Calculated properties

| crystal | symmetry | system | method | remark | result |
|---|---|---|---|---|---|
| ordered Hf₀.₅Zr₀.₅O₂ | I4₁/a, #88 | - | HSE06 hybrid DFT | - | calculated smallest valence-to-conduction band gap at the same k-point 6.030 eV |
| CsNa₂LaI₆ | R3, #146 | - | SevenNet-l3i5+D3(BJ) (machine-learned potential) | - | enthalpy of formation -1.7 eV atom⁻¹ |
| Co2PdNi2 | C2/m | - | DFT (PBEsol) | - | V/N 11 Å3/atom |
| CaAuZn₂Si | I4mm, #107 | - | DFT-LDA | - | calculated band gap Eg 0.0 eV |
| V₂Pt₃Zn | P4/mmm, #123 | -1.5% uniaxial strain along [001] | DFT (PBEsol) | without LO-TO splitting | highest Γ-point phonon frequency 313 cm^-1 |
| monoclinic Nb₆C₅ | C2/m, #12 | - | DFT (PBEsol) | - | enthalpy of formation -0.7 eV atom⁻¹ |
| RhPtO₂ | R3̄m, #166 | - | optB88-vdW | - | electronic density of states near the Fermi level (within about 0.4 eV) 0.197 states/eV per atom |
| Sc₂SeI₄ | I4/mmm, #139 | - | r2SCAN meta-GGA | - | electronic density of states near the Fermi level (within about 0.2 eV) 1.096 states/eV per atom |
| V₅Sn | Cmmm, #65 | - | PET-OMat-S (machine-learned potential) | - | lowest optical phonon frequency at Γ (imaginary shown as negative) 118.6 cm^-1 |
| Rh₂Sn₃Pb | Fmm2, #42 | - | HSE06 hybrid DFT | without LO-TO splitting | highest Γ-point phonon frequency 222 cm^-1 |
| Sc₂O₂S | P3̄m1, #164 | -4.5% uniaxial strain along [0001] | DFT (PBEsol) | - | energy difference ΔE with respect to the unstrained lattice 17.12 meV atom⁻¹; σ_uniaxial (tensile > 0) -8.923 GPa |
| beta-cristobalite SiO₂ | I4̄2d, #122 | +2% uniaxial strain along [110] | r2SCAN meta-GGA | - | average strain perpendicular to the loading direction 0.049 % |
| ordered NbSe₁.₅Te₀.₅ | P6̄m2, #187 | - | rMS-RPBEl | - | electronic density of states near the Fermi level (within about 0.4 eV) 0.783 states/eV per atom |
| MgBeSn₂As₄ | I4̄, #82 | - | DFT (PBEsol) | - | elastic Debye temperature θD 281.2 K |
| HfRu₂Si | Fm3̄m, #225 | - | DFT (PBEsol) | - | Poisson's ratio (Voigt–Reuss–Hill average) 0.299; longitudinal sound speed in the polycrystalline material 5.847 km s⁻¹; polycrystalline transverse sound velocity 3.129 km s⁻¹; elastic Debye temperature θD 428.7 K |
| CaLa2Ru | P4/mmm | - | LAK | - | electronic density of states near the Fermi level (within about 0.2 eV) 0.861 states/eV per atom |
| GaBrI₂ | P1̄, #2 | at 4 GPa | rVV10 | without LO-TO splitting | highest Γ-point phonon frequency 276 cm^-1 |
| RuRhPbO₆ | P312, #149 | at 8 GPa | PET-OMat-S (machine-learned potential) | - | lowest optical phonon frequency at Γ (imaginary shown as negative) 58.32 cm^-1 |
| Ca₂TaN₃ | C2/c, #15 | - | DFT (PBEsol) | - | static relative permittivity 32 |
| Y5Te | P4/mmm | - | r2SCAN meta-GGA | - | calculated band gap Eg 0.0 eV |
| NiPbO₃ | R3̄, #148 | - | r2SCAN meta-GGA | - | enthalpy of formation -1.1 eV atom⁻¹ |
| MnNi₇ | Fm3̄m, #225 | - | MEAM (force field) | - | incompressibility 182 GPa |
| ordered Mg₀.₅Zn₀.₅MoN₂ | P3̄m1, #164 | - | PET-OMat-S (machine-learned potential) | without LO-TO splitting | highest Γ-point phonon frequency 733 cm^-1 |
| TiWPtAl5 | Pmm2 | - | DFT (PBEsol) | - | elastic Debye temperature θD 438.1 K |
| LiSrAs | P4/nmm | - | DFT (PBEsol) | doubtful | static relative permittivity 20 |
| Rb₂BiOF₅ | I4mm, #107 | - | SevenNet-0 (machine-learned potential) | - | lowest optical phonon frequency at Γ (imaginary shown as negative) -41.38 cm^-1 |
| Ca2SbN3 | C2/c | - | r2SCAN meta-GGA | - | V/N 16 Å3/atom |
| K2PtS2 | Cmc21 | at 1 GPa | SCAN | - | calculated band gap Eg 1.6 eV |
| YCuSn | P63mc | - | DFT (PBEsol) | without LO-TO splitting | highest Γ-point phonon frequency 196 cm^-1 |
| ordered AlAs₀.₄Sb₀.₆ | R3̄m, #166 | -3% biaxial strain in the (11-20) plane | HSE06 hybrid DFT | doubtful | energy difference ΔE with respect to the unstrained lattice 13.98 meV atom⁻¹ |
| Tl₃In₂Cl₂Br₃ | Cm, #8 | +2.4% biaxial strain in the (001) plane | DFT (PBEsol) | - | lowest optical phonon frequency at Γ (imaginary shown as negative) 25.96 cm^-1 |
| SrPbF₄ | R3̄m, #166 | - | mBJ | - | directionally averaged hole effective mass (harmonic mean) 4.657 mₑ |